First-principles data

| Formula | Theory | Remark | Result |
|---|---|---|---|
| isolated Ag adatom on an unsupported InSe monolayer | r2SCAN+rVV10 | - | most stable charge with Fermi level in mid gap 1 e |
| adjacent Nb-on-W and C-on-S substitution pair in suspended monolayer 2H-WS₂ | rev-vdW-DF2 | - | most stable charge with Fermi level in mid gap -1 e |
| free-standing 2H-MoTe₂ monolayer with Pb at the Te site | DFT-HSE06 | a charge is only barely stable | most stable charge with Fermi level in mid gap 0.00 e; highest stable charge 1 e; lowest stable charge -1 e |
| Fe on Mo's site beside O on S's site in free-standing monolayer 2H-MoS2 | DFT-HSE06 | - | most stable charge with Fermi level in mid gap 0.00 e; highest stable charge 1 e; lowest stable charge -1 e |
| adjacent Nb-on-W and O-on-Se substitution pair in suspended monolayer 2H-WSe₂ | dielectric-dependent range-separated hybrid r2SCAN | a charge is only barely stable | most stable charge with Fermi level in mid gap -1 e; highest stable charge 1 e; lowest stable charge -1 e |